Computed values

r2SCAN on r2SCAN+rVV10 geometries predicts that a C atom (in C4H9S; bonded to 3 H and C) of reacted BuSH (split into C4H9S (on Zr) and H (on O)) on monoclinic ZrO2(-111) hydroxylated to 4.5 bridged OH groups/nm² (at a coverage of 0.75/nm²) (remark: other products may be lower) has a ground-state q_Bader(C) of 0.00 e, a Bader atomic charge q(C) in the core-hole final state, hole charge counted of -1.10 e and an adsorbate Bader electron gain in the core-hole state (overstates charge transfer) of 0.09.
r2SCAN on r2SCAN+rVV10 geometries predicts that a C atom (in C3H7O; bonded to H, O and 2 C) of reacted acetone (turned into C3H7O (with H from the slab, on Ru)) on Ru(0001) surface with a monolayer of hydrogen adsorbed at fcc hollow sites (at a coverage of 0.99/nm²) (remark: other products may be lower) has a ground-state q_Bader(C) of 0.46 e, a Bader atomic charge q(C) in the core-hole final state, hole charge counted of -0.60 e and an adsorbate Bader electron gain in the core-hole state (overstates charge transfer) of 0.44.
r2SCAN on r2SCAN+rVV10 geometries predicts that a C atom (bonded to N and 3 C) of intact adsorbed tBuNH2 on OH-terminated amorphous Al2O3 (7.2 OH nm⁻²) (at a coverage of 0.90/nm²) (remark: one small patch, and a learned potential made the glass; the surface is metastable, as it has a lower form) has a ground-state q_Bader(C) of 0.39 e, a Bader atomic charge q(C) in the core-hole final state, hole charge counted of -0.72 e and an adsorbate Bader electron gain in the core-hole state (overstates charge transfer) of 0.10.
r2SCAN on r2SCAN+rVV10 geometries gives a C atom (in C9H24HfN3; bonded to 3 H, N and Hf) of the adsorbed product of the step Hf(NEtMe)4 → Hf(NEtMe)3* + NEtMe* on bare (0001) β-Si3N4 (at a coverage of 0.67/nm²) (remark: the surface is metastable, as it has a lower form; the product may have lower forms) a ground-state q_Bader(C) of 0.17 e, a Bader atomic charge q(C) in the core-hole final state, hole charge counted of -0.84 e and an adsorbate Bader electron gain in the core-hole state (overstates charge transfer) of 0.21.
r2SCAN on r2SCAN+rVV10 geometries gives a C atom (bonded to H and 2 C, and to Ir of the surface; C-C 1.42 to 1.51 Å, C-surface Ir 2.17 Å; one of 3 alike) of intact adsorbed benzene on p(2×2)-O/Ir(111) (0.25 ML, fcc hollow) (at a coverage of 0.98/nm²) (remark: a bond of the surface opens) a ground-state q_Bader(C) of -0.08 e, a Bader atomic charge q(C) in the core-hole final state, hole charge counted of -1.15 e, an adsorbate Bader electron gain in the core-hole state (overstates charge transfer) of 0.85 and a full span of initial-state C 1s XPS shifts within the set of like atoms (highest − lowest) of 0.05 eV.
r2SCAN on r2SCAN+rVV10 geometries gives a C atom (in a molecule with no bond to the surface; bonded to 3 C and Ru; one of 2 alike) of intact adsorbed Ru(EtCp)2 on bare NiAl(110) surface (at a coverage of 1.08/nm²) (remark: the hole is probably overscreened in this small cell) a Bader atomic charge q(C) in the core-hole final state, hole charge counted of -1.19 e and an adsorbate Bader electron gain in the core-hole state (overstates charge transfer) of 0.32.
r2SCAN on r2SCAN+rVV10 geometries predicts that a C atom (in CH3; bonded to 3 H, and to Al of the surface) of reacted AlMe3 (split into C2H6Al (on Al and N) and CH3 (on Al)) on bare AlN(10-10) (coverage 1.08 per nm²) (remark: other products may be lower) has a ground-state q_Bader(C) of -0.62 e, a Bader atomic charge q(C) in the core-hole final state, hole charge counted of -1.35 e and an adsorbate Bader electron gain in the core-hole state (overstates charge transfer) of 0.18.
r2SCAN on r2SCAN+rVV10 geometries gives a C atom (in C9H24HfN3O3; bonded to H, N, C and O) of the adsorbed product of the step O-Hf(NEtMe)3* + O3 → O-Hf(NEtMe)2(NMeCHMe-OOOH)* (earlier: Hf(NEtMe)4 binds at O-H and loses NEtMe as HNEtMe) on α-cristobalite SiO2(101) with 4.9 single silanols per nm² (coverage 0.61 per nm²) (remark: the product may have lower forms) a ground-state q_Bader(C) of 0.77 e, a Bader atomic charge q(C) in the core-hole final state, hole charge counted of -0.32 e and an adsorbate Bader electron gain in the core-hole state (overstates charge transfer) of 0.08.